TlPm(SeO3)2 (C2/c) by r²SCAN => splitting of the top two valence bands 0.00 eV
Na6ICl5 (C2/m) by r2SCAN+rVV10 => splitting of the top two valence bands 0.01 eV
Sr2ZnSe3 (Pnma) by r2SCAN+rVV10 => splitting of the top two valence bands 0.00 eV
C12H11N3O5 (P21) by r2SCAN+rVV10 => splitting of the top two valence bands 0.00 eV
TmTiO3Cl (C2/m) by r²SCAN => splitting of the top two valence bands 0.05 eV
Zr2I3Br3 (P-62m) by r2SCAN+rVV10 => splitting of the top two valence bands 2.29 eV
Y3O2F5 (Pnma) by r²SCAN => splitting of the top two valence bands 0.00 eV
La2MgPdO6 (P21/c) by r²SCAN => splitting of the top two valence bands 0.00 eV
Sr2CaBiP (P4/mmm) by r2SCAN+rVV10 => splitting of the top two valence bands 0.00 eV
Li3Sr2PaSe6 (C2/m) by r2SCAN+rVV10 => splitting of the top two valence bands 0.18 eV
MgSO4 (Pmn21) by r²SCAN => splitting of the top two valence bands 0.21 eV
Cs2NaCaCl5 (Cmc21) by r2SCAN+rVV10 => splitting of the top two valence bands 0.00 eV